HfO₂ (space group Pca2₁), interstitial sulfur (Sᵢ) diffusion, path: the lowest for long-range travel along one line, charge +2 by HSE06 (remark: a rival form or path lies close; not checked against measurements) => ΔP_min, lowest principal value of the transition-state elastic dipole tensor less the orientational average of the ground-state one (P > 0 for expansion) -5.3 eV, intermediate principal value of the saddle-point elastic dipole tensor relative to the orientation-averaged ground state (positive = expansive) 1.9 eV, maximum eigenvalue of the elastic dipole difference P_saddle − ⟨Pgs⟩, with ⟨ ⟩ the average over orientations (positive = expansive) 20.6 eV
θ-Al₂O₃, vacancy-mediated germanium diffusion on the aluminum sublattice, path: the lowest for long-range travel along one line, charge -2 by PBEsol (remark: not checked against measurements) => ΔP_min, lowest principal value of the transition-state elastic dipole tensor less the orientational average of the ground-state one (P > 0 for expansion) -9.2 eV, intermediate principal value of the saddle-point elastic dipole tensor relative to the orientation-averaged ground state (positive = expansive) -4.1 eV, maximum eigenvalue of the elastic dipole difference P_saddle − ⟨Pgs⟩, with ⟨ ⟩ the average over orientations (positive = expansive) 5.8 eV
MgO (space group Fm-3m), N migration by the interstitial mechanism, path: the lowest for long-range travel, charge -1 by HSE06 (remark: a rival form or path lies close; not checked against measurements) => ΔP_min, lowest principal value of the transition-state elastic dipole tensor less the orientational average of the ground-state one (P > 0 for expansion) -7.2 eV, intermediate principal value of the saddle-point elastic dipole tensor relative to the orientation-averaged ground state (positive = expansive) 1.2 eV, maximum eigenvalue of the elastic dipole difference P_saddle − ⟨Pgs⟩, with ⟨ ⟩ the average over orientations (positive = expansive) 10.4 eV
Mo, vacancy-mediated titanium diffusion on the molybdenum sublattice, path: the lowest for long-range travel by RPBE (remark: a rival form or path lies close; the same calculation in PBEsol missed its lab check) => ΔP_min, lowest principal value of the transition-state elastic dipole tensor less the orientational average of the ground-state one (P > 0 for expansion) -3.5 eV, intermediate principal value of the saddle-point elastic dipole tensor relative to the orientation-averaged ground state (positive = expansive) 3.1 eV, maximum eigenvalue of the elastic dipole difference P_saddle − ⟨Pgs⟩, with ⟨ ⟩ the average over orientations (positive = expansive) 3.2 eV
zincblende ZnS (space group F-43m), vacancy-mediated chlorine diffusion on the sulfur sublattice, path: the lowest for long-range travel, charge +1 by r²SCAN (remark: a rival form or path lies close; not checked against measurements) => ΔP_min, lowest principal value of the transition-state elastic dipole tensor less the orientational average of the ground-state one (P > 0 for expansion) 8.9 eV, intermediate principal value of the saddle-point elastic dipole tensor relative to the orientation-averaged ground state (positive = expansive) 13.5 eV, maximum eigenvalue of the elastic dipole difference P_saddle − ⟨Pgs⟩, with ⟨ ⟩ the average over orientations (positive = expansive) 22.1 eV
beta-Ga2O3 (space group C2/m), Au migration by the interstitial mechanism, path: the lowest for long-range travel along one line, charge +1 by PBEsol (remark: not checked against measurements) => ΔP_min, lowest principal value of the transition-state elastic dipole tensor less the orientational average of the ground-state one (P > 0 for expansion) -2.6 eV, intermediate principal value of the saddle-point elastic dipole tensor relative to the orientation-averaged ground state (positive = expansive) -0.2 eV, maximum eigenvalue of the elastic dipole difference P_saddle − ⟨Pgs⟩, with ⟨ ⟩ the average over orientations (positive = expansive) 3.2 eV
GaN, interstitial nickel (Niᵢ) diffusion, path: the lowest for long-range travel within one plane, charge +2 by r²SCAN (remark: a rival form or path lies close; the supercell may bias an open shell's anisotropy; not checked against measurements) => ΔP_min, lowest principal value of the transition-state elastic dipole tensor less the orientational average of the ground-state one (P > 0 for expansion) 4.3 eV, intermediate principal value of the saddle-point elastic dipole tensor relative to the orientation-averaged ground state (positive = expansive) 6.4 eV, maximum eigenvalue of the elastic dipole difference P_saddle − ⟨Pgs⟩, with ⟨ ⟩ the average over orientations (positive = expansive) 16.3 eV
Ge, interstitial zinc (Znᵢ) diffusion, path: the lowest for long-range travel, charge +2 by r²SCAN (remark: this method missed its lab check) => ΔP_min, lowest principal value of the transition-state elastic dipole tensor less the orientational average of the ground-state one (P > 0 for expansion) 1.0 eV, intermediate principal value of the saddle-point elastic dipole tensor relative to the orientation-averaged ground state (positive = expansive) 2.2 eV, maximum eigenvalue of the elastic dipole difference P_saddle − ⟨Pgs⟩, with ⟨ ⟩ the average over orientations (positive = expansive) 2.2 eV
cubic diamond (C), interstitial palladium (Pdᵢ) diffusion, path: the lowest for long-range travel, charge 0 by PBEsol (remark: the same calculation in r2SCAN missed its lab check) => ΔP_min, lowest principal value of the transition-state elastic dipole tensor less the orientational average of the ground-state one (P > 0 for expansion) -34.3 eV, intermediate principal value of the saddle-point elastic dipole tensor relative to the orientation-averaged ground state (positive = expansive) -3.8 eV, maximum eigenvalue of the elastic dipole difference P_saddle − ⟨Pgs⟩, with ⟨ ⟩ the average over orientations (positive = expansive) 39.6 eV
quartz-type GeO₂, interstitial fluorine (Fᵢ) diffusion, path: the lowest for long-range travel along one line, charge -1 by HSE06 (remark: a rival form or path lies close; not checked against measurements) => ΔP_min, lowest principal value of the transition-state elastic dipole tensor less the orientational average of the ground-state one (P > 0 for expansion) -4.2 eV, intermediate principal value of the saddle-point elastic dipole tensor relative to the orientation-averaged ground state (positive = expansive) -3.3 eV, maximum eigenvalue of the elastic dipole difference P_saddle − ⟨Pgs⟩, with ⟨ ⟩ the average over orientations (positive = expansive) 1.2 eV
β-Si₃N₄, interstitial hydrogen (Hᵢ) diffusion, path: the lowest for long-range travel along one line, charge +1 by PBEsol (remark: not checked against measurements) => ΔP_min, lowest principal value of the transition-state elastic dipole tensor less the orientational average of the ground-state one (P > 0 for expansion) -8.1 eV, intermediate principal value of the saddle-point elastic dipole tensor relative to the orientation-averaged ground state (positive = expansive) -1.8 eV, maximum eigenvalue of the elastic dipole difference P_saddle − ⟨Pgs⟩, with ⟨ ⟩ the average over orientations (positive = expansive) 6.3 eV
anatase (TiO₂), interstitial copper (Cuᵢ) diffusion, path: the lowest for long-range travel, charge +2 by PBEsol (remark: the supercell may bias an open shell's anisotropy; not checked against measurements) => ΔP_min, lowest principal value of the transition-state elastic dipole tensor less the orientational average of the ground-state one (P > 0 for expansion) -5.0 eV, intermediate principal value of the saddle-point elastic dipole tensor relative to the orientation-averaged ground state (positive = expansive) 1.0 eV, maximum eigenvalue of the elastic dipole difference P_saddle − ⟨Pgs⟩, with ⟨ ⟩ the average over orientations (positive = expansive) 6.5 eV
zincblende SiGe, interstitial potassium (Kᵢ) diffusion, an ordered alloy, path: the lowest for long-range travel, charge +1 by r²SCAN (remark: a rival form or path lies close; not checked against measurements) => ΔP_min, lowest principal value of the transition-state elastic dipole tensor less the orientational average of the ground-state one (P > 0 for expansion) -11.6 eV, intermediate principal value of the saddle-point elastic dipole tensor relative to the orientation-averaged ground state (positive = expansive) 8.5 eV, maximum eigenvalue of the elastic dipole difference P_saddle − ⟨Pgs⟩, with ⟨ ⟩ the average over orientations (positive = expansive) 8.5 eV
fluorite-type CoSi₂ (space group Fm-3m), vacancy-mediated tantalum diffusion on the cobalt sublattice, path: the lowest for long-range travel by RPBE (remark: not checked against measurements) => ΔP_min, lowest principal value of the transition-state elastic dipole tensor less the orientational average of the ground-state one (P > 0 for expansion) -2.9 eV, intermediate principal value of the saddle-point elastic dipole tensor relative to the orientation-averaged ground state (positive = expansive) 8.4 eV, maximum eigenvalue of the elastic dipole difference P_saddle − ⟨Pgs⟩, with ⟨ ⟩ the average over orientations (positive = expansive) 13.2 eV
rock-salt TiN (space group Fm-3m), F migration by the vacancy mechanism, path: the lowest for long-range travel, on N's site, paired with a vacancy of N by r²SCAN (remark: a rival form or path lies close; not checked against measurements) => ΔP_min, lowest principal value of the transition-state elastic dipole tensor less the orientational average of the ground-state one (P > 0 for expansion) 3.0 eV, intermediate principal value of the saddle-point elastic dipole tensor relative to the orientation-averaged ground state (positive = expansive) 8.4 eV, maximum eigenvalue of the elastic dipole difference P_saddle − ⟨Pgs⟩, with ⟨ ⟩ the average over orientations (positive = expansive) 17.7 eV
CuAu-type InGaAs₂, vacancy-mediated phosphorus diffusion on the arsenic sublattice, an ordered alloy, path: the lowest for long-range travel within one plane, charge +1 by HSE06 (remark: a rival form or path lies close; not checked against measurements) => ΔP_min, lowest principal value of the transition-state elastic dipole tensor less the orientational average of the ground-state one (P > 0 for expansion) 0.7 eV, intermediate principal value of the saddle-point elastic dipole tensor relative to the orientation-averaged ground state (positive = expansive) 2.6 eV, maximum eigenvalue of the elastic dipole difference P_saddle − ⟨Pgs⟩, with ⟨ ⟩ the average over orientations (positive = expansive) 14.3 eV
Si₂N₂O (space group Cmc2₁), interstitial tin (Snᵢ) diffusion, path: the lowest for long-range travel along one line, charge 0 by HSE06 (remark: not checked against measurements) => ΔP_min, lowest principal value of the transition-state elastic dipole tensor less the orientational average of the ground-state one (P > 0 for expansion) 0.2 eV, intermediate principal value of the saddle-point elastic dipole tensor relative to the orientation-averaged ground state (positive = expansive) 5.5 eV, maximum eigenvalue of the elastic dipole difference P_saddle − ⟨Pgs⟩, with ⟨ ⟩ the average over orientations (positive = expansive) 15.5 eV
HfZrO₄ (space group Pc), interstitial indium (Inᵢ) diffusion, an ordered alloy, path: the lowest for long-range travel along one line, charge +3 by HSE06 (remark: depends on the cell's size; a rival form or path lies close; not checked against measurements) => ΔP_min, lowest principal value of the transition-state elastic dipole tensor less the orientational average of the ground-state one (P > 0 for expansion) -14.3 eV, intermediate principal value of the saddle-point elastic dipole tensor relative to the orientation-averaged ground state (positive = expansive) -0.6 eV, maximum eigenvalue of the elastic dipole difference P_saddle − ⟨Pgs⟩, with ⟨ ⟩ the average over orientations (positive = expansive) 13.4 eV
InP, interstitial hydrogen (Hᵢ) diffusion, path: the lowest for long-range travel, charge +1 by r²SCAN (remark: this method missed its lab check) => ΔP_min, lowest principal value of the transition-state elastic dipole tensor less the orientational average of the ground-state one (P > 0 for expansion) -8.8 eV, intermediate principal value of the saddle-point elastic dipole tensor relative to the orientation-averaged ground state (positive = expansive) -1.8 eV, maximum eigenvalue of the elastic dipole difference P_saddle − ⟨Pgs⟩, with ⟨ ⟩ the average over orientations (positive = expansive) -1.4 eV
hcp Ru (space group P63/mmc), B migration by the interstitial mechanism, path: the lowest for long-range travel along one line by RPBE (remark: the same calculation in PBEsol missed its lab check) => ΔP_min, lowest principal value of the transition-state elastic dipole tensor less the orientational average of the ground-state one (P > 0 for expansion) -12.2 eV, intermediate principal value of the saddle-point elastic dipole tensor relative to the orientation-averaged ground state (positive = expansive) 11.0 eV, maximum eigenvalue of the elastic dipole difference P_saddle − ⟨Pgs⟩, with ⟨ ⟩ the average over orientations (positive = expansive) 11.0 eV
monoclinic ZrO2 (space group P21/c), C migration by the interstitial mechanism, path: the lowest for long-range travel along one line, charge +4 by r²SCAN (remark: a rival form or path lies close; not checked against measurements) => ΔP_min, lowest principal value of the transition-state elastic dipole tensor less the orientational average of the ground-state one (P > 0 for expansion) -20.5 eV, intermediate principal value of the saddle-point elastic dipole tensor relative to the orientation-averaged ground state (positive = expansive) -9.8 eV, maximum eigenvalue of the elastic dipole difference P_saddle − ⟨Pgs⟩, with ⟨ ⟩ the average over orientations (positive = expansive) 13.1 eV
c-In₂O₃, vacancy-mediated zirconium diffusion on the indium sublattice, path: the lowest for long-range travel, charge -2 by r²SCAN (remark: a rival form or path lies close; not checked against measurements) => ΔP_min, lowest principal value of the transition-state elastic dipole tensor less the orientational average of the ground-state one (P > 0 for expansion) -14.6 eV, intermediate principal value of the saddle-point elastic dipole tensor relative to the orientation-averaged ground state (positive = expansive) -0.4 eV, maximum eigenvalue of the elastic dipole difference P_saddle − ⟨Pgs⟩, with ⟨ ⟩ the average over orientations (positive = expansive) 3.2 eV
MnP-type NiSi (space group Pnma), vacancy-mediated germanium diffusion on the silicon sublattice, path: the lowest for long-range travel along one line by PBEsol (remark: a rival form or path lies close; not checked against measurements) => ΔP_min, lowest principal value of the transition-state elastic dipole tensor less the orientational average of the ground-state one (P > 0 for expansion) 1.4 eV, intermediate principal value of the saddle-point elastic dipole tensor relative to the orientation-averaged ground state (positive = expansive) 5.7 eV, maximum eigenvalue of the elastic dipole difference P_saddle − ⟨Pgs⟩, with ⟨ ⟩ the average over orientations (positive = expansive) 9.8 eV
4H-SiC (space group P6₃mc), interstitial titanium (Tiᵢ) diffusion, path: the lowest for long-range travel within one plane, charge +2 by PBEsol (remark: the supercell may bias an open shell's anisotropy; not checked against measurements) => ΔP_min, lowest principal value of the transition-state elastic dipole tensor less the orientational average of the ground-state one (P > 0 for expansion) -9.8 eV, intermediate principal value of the saddle-point elastic dipole tensor relative to the orientation-averaged ground state (positive = expansive) 0.5 eV, maximum eigenvalue of the elastic dipole difference P_saddle − ⟨Pgs⟩, with ⟨ ⟩ the average over orientations (positive = expansive) 22.9 eV
ZnO, vacancy-mediated titanium diffusion on the zinc sublattice, path: the lowest for long-range travel within one plane, charge 0 by HSE06 (remark: a rival form or path lies close; not checked against measurements) => ΔP_min, lowest principal value of the transition-state elastic dipole tensor less the orientational average of the ground-state one (P > 0 for expansion) -14.1 eV, intermediate principal value of the saddle-point elastic dipole tensor relative to the orientation-averaged ground state (positive = expansive) -4.3 eV, maximum eigenvalue of the elastic dipole difference P_saddle − ⟨Pgs⟩, with ⟨ ⟩ the average over orientations (positive = expansive) -3.0 eV
fcc Ir (space group Fm-3m), C migration by the interstitial mechanism, path: the lowest for long-range travel by PBEsol (remark: this method missed its lab check) => ΔP_min, lowest principal value of the transition-state elastic dipole tensor less the orientational average of the ground-state one (P > 0 for expansion) -7.8 eV, intermediate principal value of the saddle-point elastic dipole tensor relative to the orientation-averaged ground state (positive = expansive) 13.5 eV, maximum eigenvalue of the elastic dipole difference P_saddle − ⟨Pgs⟩, with ⟨ ⟩ the average over orientations (positive = expansive) 13.5 eV
alpha-Ti (space group P6₃/mmc), vacancy-mediated rhenium diffusion on the titanium sublattice, path: the lowest for long-range travel within one plane by r²SCAN (remark: a rival form or path lies close; the same calculation in PBEsol missed its lab check) => ΔP_min, lowest principal value of the transition-state elastic dipole tensor less the orientational average of the ground-state one (P > 0 for expansion) -4.8 eV, intermediate principal value of the saddle-point elastic dipole tensor relative to the orientation-averaged ground state (positive = expansive) -0.8 eV, maximum eigenvalue of the elastic dipole difference P_saddle − ⟨Pgs⟩, with ⟨ ⟩ the average over orientations (positive = expansive) 3.8 eV
low quartz (SiO₂), interstitial hafnium (Hfᵢ) diffusion, path: the lowest for long-range travel along one line, charge +4 by HSE06 (remark: depends on the cell's size; a rival form or path lies close; not checked against measurements) => ΔP_min, lowest principal value of the transition-state elastic dipole tensor less the orientational average of the ground-state one (P > 0 for expansion) -7.9 eV, intermediate principal value of the saddle-point elastic dipole tensor relative to the orientation-averaged ground state (positive = expansive) 4.3 eV, maximum eigenvalue of the elastic dipole difference P_saddle − ⟨Pgs⟩, with ⟨ ⟩ the average over orientations (positive = expansive) 10.1 eV
hcp Co, interstitial boron (Bᵢ) diffusion, path: the lowest for long-range travel within one plane by PBEsol (remark: the same calculation in RPBE missed its lab check) => ΔP_min, lowest principal value of the transition-state elastic dipole tensor less the orientational average of the ground-state one (P > 0 for expansion) -4.7 eV, intermediate principal value of the saddle-point elastic dipole tensor relative to the orientation-averaged ground state (positive = expansive) -0.3 eV, maximum eigenvalue of the elastic dipole difference P_saddle − ⟨Pgs⟩, with ⟨ ⟩ the average over orientations (positive = expansive) 10.6 eV
Ni, interstitial oxygen (Oᵢ) diffusion, path: the lowest for long-range travel by RPBE (remark: a rival form or path lies close; this method missed its lab check) => ΔP_min, lowest principal value of the transition-state elastic dipole tensor less the orientational average of the ground-state one (P > 0 for expansion) -6.4 eV, intermediate principal value of the saddle-point elastic dipole tensor relative to the orientation-averaged ground state (positive = expansive) 2.9 eV, maximum eigenvalue of the elastic dipole difference P_saddle − ⟨Pgs⟩, with ⟨ ⟩ the average over orientations (positive = expansive) 2.9 eV
diamond cubic Si (space group Fd-3m), Zn migration by the interstitial mechanism, path: the lowest for long-range travel, charge 0 by PBEsol (remark: the same calculation in r2SCAN missed its lab check) => ΔP_min, lowest principal value of the transition-state elastic dipole tensor less the orientational average of the ground-state one (P > 0 for expansion) -9.0 eV, intermediate principal value of the saddle-point elastic dipole tensor relative to the orientation-averaged ground state (positive = expansive) 6.0 eV, maximum eigenvalue of the elastic dipole difference P_saddle − ⟨Pgs⟩, with ⟨ ⟩ the average over orientations (positive = expansive) 6.0 eV
hafnon (HfSiO₄), interstitial gallium (Gaᵢ) diffusion, path: the lowest for long-range travel along one line, charge +1 by PBEsol (remark: not checked against measurements) => ΔP_min, lowest principal value of the transition-state elastic dipole tensor less the orientational average of the ground-state one (P > 0 for expansion) -0.5 eV, intermediate principal value of the saddle-point elastic dipole tensor relative to the orientation-averaged ground state (positive = expansive) -0.2 eV, maximum eigenvalue of the elastic dipole difference P_saddle − ⟨Pgs⟩, with ⟨ ⟩ the average over orientations (positive = expansive) 4.7 eV